Formula; Space group; Theory; Result
Zr5NiRu4; P4/mmm; r²SCAN; states at the Fermi level 0.31 per eV per atom
Br9Fr3Sb2; P-3m1; r2SCAN + spin-orbit coupling; r2SCAN gap with the coupling 1.93 eV
Tl4IBr3; Cmmm; r2SCAN+rVV10; "mean Bader charge (Tl) 0.65 e; mean Bader charge (I) -0.57 e; mean Bader charge (Br) -0.67 e"
CoGe2NiY; I-4m2; r2SCAN + spin-orbit coupling; "orbital moments (spins along c, Co) 0.052 μB; orbital moments (spins along c, Ni) 0.017 μB; orbital moments (spins along a, Co) 0.051 μB; orbital moments (spins along a, Ni) 0.006 μB"